DFT results

- α-quartz SiO₂(101̄0) at 7.6 vicinal silanol groups/nm², etch step (*O)Si(OH)3 + H2O(g) + H2O(g) → *OH + H2O(g) + Si(OH)4(g) (H2O breaking the last Si-O back bond, with a second H2O as the proton's relay; once the site has reacted with 2 H2O), periodic slab with a lateral area of 1.31 nm²: r2SCAN+rVV10 zero-point correction to the co-adsorption energy of both molecules before reaction 0.23 eV
- monoclinic HfO2 [P21/c], Al on Hf's site next to Lu on Hf's site, charge -1, spin 1/2, about C1 symmetry, nucleus: Hf with 7 O at 2.02 to 2.30 Å, 2.14 Å from the atom with the most spin: r2SCAN on HSE06 geometries (remark: this charge is never the stable one; the isotropic part lacks core polarization) isotropic ¹⁷⁷Hf hyperfine coupling a -19.9 MHz, axial ¹⁷⁷Hf hyperfine coupling b (A∥ = a + 2b) 0.93 MHz